First-principles data

compound & symmetry & method & average volume per atom [Å^3/atom] \\
\hline
Sr2TiSiO6 & P-1 & DFT-r2SCAN & 14.4 \\
MgTa$_2$O$_5$ & C2/m & DFT-r2SCAN & 10.4 \\